Calculated properties

* zinc-blende GaP, substitutional chromium on the gallium site, q = -1, 4 unpaired spins: PBEsol (remark: rough, as its electronic state depends on the k-points; sensitive to a small gap between the defect's levels) smallest eigenvalue of the on-site force-constant matrix of Cr 9.9 eV/Å², Cr self-force constant in the principal direction of intermediate stiffness 9.9 eV/Å², on-site spring constant k_max of chromium in the direction of greatest stiffness 12.0 eV/Å²